With r2SCAN, we obtain for TiV2O7 [Pa-3, cubic] a Debye mean of the sound speeds of 4.15 km/s, a highest sound speed in any direction of 7.01 km/s, a lowest sound speed in any direction of 3.42 km/s, an acoustic impedance of a polycrystal of 18.2 MRayl and a least lattice thermal conductivity at 300 K by Cahill's model of 1.06 W/(m K).